Pt₄NbSe₈Te₂ in P3m1 by rVV10 → DOS near E_F (about ±0.4 eV) 0.390 states/eV per atom
Li3AgSc8Ni4 in I4/mmm by PBEsol → DOS near E_F (about ±0.4 eV) 0.854 states/eV per atom
Sn₂Fe₃Ge in P6/mmm, up-up-down spin configuration by LDA → computed band gap 0.00 eV
WIr5 in Amm2, +2.4% biaxial strain in the (100) plane by LDA → DOS near E_F (about ±0.2 eV) 0.820 states/eV per atom